First-principles data

| Formula | Symmetry | Case | Theory | Remark | Result |
|---|---|---|---|---|---|
| rhombohedral palladium copper fluoride (PdCuF6) | R-3 | - | PBEsol+DMFT | - | maximum long-time d-shell magnetic moment in the paramagnetic phase 0.932 μ_B; highest instantaneous on-site magnetic moment of the d electrons 0.981 μ_B |
| orthorhombic strontium zinc antimonide (Sr2ZnSb2) | Cmc2_1 | - | PET-MAD-S 1.6+D3(BJ) (machine-learned potential) | - | formation energy per atom -1.02 eV per atom |
| tetragonal barium lanthanum manganese oxide (BaLa2Mn2O7) | I4/mmm | - | GGA-PBEsol | - | mean density of states in a window of roughly ±0.4 eV centred on E_F 0.185 states/eV per atom; degree of spin polarisation around E_F -8.47 %; largest local spin magnetic moment μ_spin 3.271 μ_B |
| BaIrNiCu | R3m | (11-20) surface, 8.4 Å film | optB86b-vdW | doubtful: it includes the strain energy of another functional's geometry | γ_surf 1.50 J/m2 |
| cubic Si8C7Ge | F-43m | B-on-C substitution (site 2 of 2), on 1 of 28 sublattice sites | rMS-RPBEl | doubtful: it includes the strain energy of another functional's geometry | substitution energy E_sub 0.84 eV |
| ScNb2B4 | Immm | (010) surface, 8.4 Å film | PET-OMAD-S (machine-learned potential) | - | γ_surf 3.57 J/m2 |
| orthorhombic cadmium mercury zinc selenide (CdHg2Zn2Se5) | Imm2 | (010) slab, 8.3 Å thick layer | GGA-PBEsol | - | calculated min. direct gap 0.874 eV |
| monoclinic Sb3As5Se12 | Pm | - | DD-RSH-CAM | - | calculated energy band gap 0.84 eV |